Calculations on the band of the O-H stretch of hydrogen-bonded OH bonded to Si (the higher in wavenumber of 2 such; one mode per cell) at the reacting site after the step Ru(chd)(CO)3 → Ru(chd)(CO)2* + CO (chd = 1,3-cyclohexadiene) on OH-terminated α-cristobalite SiO₂(101) with 4.9 single Si-OH groups per nm² (1.6 nm² supercell) with rev-vdW-DF2 (remark: the product may have lower forms) yield a mean length of the stretching bonds of 0.976 Å.

Calculations on Ga on Si's site next to interstitial F in 4H-SiC [P63mc] (4H polytype, charge -1, spin 1/2, on the hexagonal site of Si, about C1 symmetry, nucleus: Ga with 3 C at 1.93 to 2.00 Å and 1 F at 1.95 Å, part of the defect, 2.51 Å from the atom with the most spin) with hybrid DFT (HSE06) (remark: this charge is never the stable one; the isotropic part lacks core polarization) yield a principal ⁶⁹Ga hyperfine value (smallest in size) of -39.1 MHz, a principal ⁶⁹Ga hyperfine value (middle in size) of -87.7 MHz and a principal ⁶⁹Ga hyperfine value (largest in size) of -90.7 MHz.